First-principles data

## ZrSnS4 (P2_1), (100) slab, film 18.7 angstroms in thickness
r2SCAN+D3(BJ)-ATM results
E_vac − E_VBM: 6.7 eV

## RhPt2Bi4 (C2/m)
PET-MAD-S 1.6 (machine-learned potential) results
formation enthalpy: -0.2 eV atom⁻¹